DFT results

B on C's site with added H near the interface of SiO2 on 4H-SiC(11-20), 2.2 Å into the 4H-SiC from interface 1 | TASK (remark: one site in one model; a metastable level in HSE06; the same calculation in HSE06 missed its lab check) | E(+1/0) − E$_{V}$ in terms of the 4H-SiC valence band edge: 0.09 eV